Calculated properties

With HSE06 hybrid DFT, we obtain for Ga-site W with added F close to the a-Al<sub>2</sub>O<sub>3</sub>/a-InGaZnO<sub>4</sub> interface (depth in a-InGaZnO<sub>4</sub> = 6.7 Å, relative to interface 1) (remark: one site in one model; includes a wider rearrangement of the stack; not checked against measurements) an E<sub>b</sub> (positive if bound) vs. interstitial F 6.3 Å into amorphous InGaZnO<sub>4</sub>, E<sub>F</sub> at the valence band maximum of amorphous InGaZnO<sub>4</sub> of 0.42 eV and a binding energy versus interstitial F 6.3 Å into amorphous InGaZnO<sub>4</sub>, positive if bound, E<sub>F</sub> at the center of the a-InGaZnO<sub>4</sub> band gap of 0.42 eV.
Calculations on a Ga atom (with a share of the trapped electrons; neighbours O at 1.93, 1.94 and 2.00 Å; nearest metal Ga at 2.41 Å; 2.58 Å from the defect) at interstitial H (charge -1; as a hydroxyl; nearest metals Ga at 2.3 Å, Ga at 2.5 Å, Ga at 2.6 Å, Ga at 2.7 Å and Ga at 2.9 Å) in amorphous In-Ga oxide (In:Ga = 1:5) with r2SCAN meta-GGA (remark: not checked against measurements; a learned potential made the glass; metals trap two of the electrons, and in HSE06 such forms are almost never as stable as charge +1; includes a lasting rearrangement of the glass; without the cell's charged background, about 0.2 eV higher per unit of positive charge; with the core hole its sign may differ) yield an initial-state Ga 1s core-level binding energy shift relative to the Ga average in the defect-free film of -0.04 eV and an initial-state ΔBE(Ga 1s) vs. the same atom without the defect of 0.06 eV.
With B3LYP-D4/C-PCM, we obtain for the second intermediate in the aqueous cleavage of the Si-O bond of Si(OH)3-OH by water (helped by H2SO4) (3 further explicit waters, etchant at 1 mol/L, its parts already together, associative path; at this point: adduct) a length of the Si–O bond to the leaving group of 1.984 angstrom.
Calculations on the band of the symmetric C-H stretch of CH3 bonded to N (6 modes per cell) at the reacting site after the step Ge-O-H* + Hf(NMe2)4 → Ge-O-Hf(NMe2)3* + HNMe2 (earlier: GeCl4 binds at O-H and loses Cl as HCl, then H2O replaces the grafted group's Cl with OH, releasing HCl (three times)) on α-cristobalite SiO<sub>2</sub>(101) with a single-silanol density of 4.9 nm⁻² (1.6 nm² supercell) with r2SCAN+rVV10 (remark: such values missed their lab check in r2SCAN+rVV10; the product may have lower forms) yield a harmonic wave number of the lowest-energy mode in the band of 2931 cm^-1 and a harmonic wavenumber of the highest mode in the band of 2946 cm^-1.
Calculations on Pd on Ge's site in Ge4SeS3 in P-1 (an ordered alloy, on the 2i site with 2 S + 1 Se neighbours at a mean 2.48 Å) with DD-RSH-CAM yield a max. stable charge state q of 0.00 e and a q<sub>min</sub> (lowest stable charge state) of -2 e.
Calculations on W incorporated on the Al sublattice (W<sub>Al</sub>) in corundum (aluminum oxide) (total spin moment of 3 μB in the 0 charge state and 2 μB in the -1 charge state) with r2SCAN meta-GGA (remark: a lower state was found; such values missed their lab check) yield a Franck–Condon energy E<sub>FC</sub> in final charge state 0, from the ground-state geometry of initial charge state -1 of 1.51 eV, a Huang–Rhys factor on the q = 0 potential energy surface, starting from the q = -1 structure of 32, an accepting-mode phonon energy ħΩ for charge state 0, along the 0/-1 configuration coordinate of 39 meV, a Franck–Condon energy E<sub>FC</sub> in final charge state -1, from the ground-state geometry of initial charge state 0 of 1.19 eV, a Huang–Rhys factor on the q = -1 potential energy surface, starting from the q = 0 structure of 26 and an accepting-mode phonon energy ħΩ for charge state -1, along the 0/-1 configuration coordinate of 36 meV.
Calculations on Pt in an interstitial position (Pt<sub>i</sub>) in bixbyite yttria (in the energetically most favorable arrangement on its migration route) with DFT (PBEsol) (remark: not checked against measurements) yield a minimum principal component of the elastic dipole tensor for q = 0 (positive = expansive) of 14.5 eV, a second-largest principal component of the elastic dipole tensor for charge state 0 (positive if the defect expands the lattice) of 19.6 eV and a highest principal component of the elastic dipole tensor, P<sub>max</sub> (charge state 0, positive for expansion of the host) of 23.3 eV.
With rev-vdW-DF2, we obtain for an ordered monolayer of the amine C6H7N (R-NH2 → RNH2*, R = phenyl) on bare hex-La<sub>2</sub>O<sub>3</sub>(0001) (grafting density 2.99 molecules/nm², 2 per simulation cell) (remark: this kind of calculation missed its lab check) a monolayer thickness d between the uppermost atoms of the uncoated substrate and of the molecules, neglecting H of 4.4 angstrom.